## C₁₆H₇CuN₉ (P1̄)
r2SCAN+rVV10 results
elastic constant (C44): 8.4 GPa
elastic constant (C55): 12.6 GPa
elastic constant (C66): 5.7 GPa
elastic constant (C14): -2.8 GPa
elastic constant (C15): 3.3 GPa
elastic constant (C16): 0.0 GPa

## B-niobia
r2SCAN results
elastic constant (C46): -10.2 GPa

## Ba8SbP4 (F-43m)
r2SCAN+rVV10 results
remark: elastically unstable
elastic constant (C11): 19.2 GPa
elastic constant (C12): 20.7 GPa
elastic constant (C44): 6.4 GPa

## Zn₃Ti₂O₇ (Cmc2₁)
r2SCAN results
elastic constant (C11): 304 GPa
elastic constant (C12): 118 GPa
elastic constant (C13): 140 GPa
elastic constant (C22): 270 GPa
elastic constant (C23): 89.9 GPa
elastic constant (C33): 277 GPa

## YIrZn (Cmcm)
r2SCAN results
elastic constant (C11): 200 GPa
elastic constant (C12): 103 GPa
elastic constant (C13): 110 GPa
elastic constant (C22): 184 GPa
elastic constant (C23): 85.1 GPa
elastic constant (C33): 166 GPa

## O′3-type Na₃Co₂SbO₆
r2SCAN+U results
elastic constant (C11): 233 GPa
elastic constant (C12): 93.8 GPa
elastic constant (C13): 48.8 GPa
elastic constant (C22): 236 GPa
elastic constant (C23): 48.1 GPa
elastic constant (C33): 184 GPa

## MgZn₄Ga₄ (I4/mmm)
r2SCAN results
elastic constant (C11): 88.1 GPa
elastic constant (C12): 67.7 GPa
elastic constant (C13): 42.6 GPa
elastic constant (C33): 140 GPa
elastic constant (C44): 3.8 GPa
elastic constant (C66): 11.3 GPa

## CdIn₂Cl₄ (Pbam)
r2SCAN+rVV10 results
elastic constant (C11): 30.5 GPa
elastic constant (C12): 12.8 GPa
elastic constant (C13): 13.6 GPa
elastic constant (C22): 30.7 GPa
elastic constant (C23): 12.3 GPa
elastic constant (C33): 33.3 GPa

## AgMg₂InSe₄ (I4̄2m)
r2SCAN+rVV10 results
elastic constant (C11): 64.3 GPa
elastic constant (C12): 47.3 GPa
elastic constant (C13): 46.2 GPa
elastic constant (C33): 60.2 GPa
elastic constant (C44): 21.1 GPa
elastic constant (C66): 22.0 GPa

## LiTaO3 (P-1)
r2SCAN results
elastic constant (C24): -21.8 GPa
elastic constant (C25): 6.3 GPa
elastic constant (C26): 9.0 GPa
elastic constant (C34): 19.1 GPa
elastic constant (C35): 6.0 GPa
elastic constant (C36): 8.8 GPa

## Li₂CoGeS₄ (Pc)
r2SCAN results
elastic constant (C46): -0.9 GPa

## LaCuMgTe₃ (P2₁/m)
r2SCAN+rVV10 results
elastic constant (C11): 59.3 GPa
elastic constant (C12): 30.2 GPa
elastic constant (C13): 38.2 GPa
elastic constant (C22): 104 GPa
elastic constant (C23): 29.8 GPa
elastic constant (C33): 76.7 GPa

## ScPd4Ag (C2/m)
r2SCAN results
elastic constant (C46): 0.2 GPa

## Th(SO₄)(TeO₃) (P2₁/c)
r2SCAN+rVV10 results
elastic constant (C44): 36.7 GPa
elastic constant (C55): 26.9 GPa
elastic constant (C66): 32.8 GPa
elastic constant (C15): -8.2 GPa
elastic constant (C25): 0.8 GPa
elastic constant (C35): 0.4 GPa

## Ti₅In (P6̄2m)
r2SCAN results
elastic constant (C11): 173 GPa
elastic constant (C12): 91.6 GPa
elastic constant (C13): 61.9 GPa
elastic constant (C33): 212 GPa
elastic constant (C44): 50.5 GPa

## CoGeSe (P2₁)
r2SCAN results
elastic constant (C46): -21.6 GPa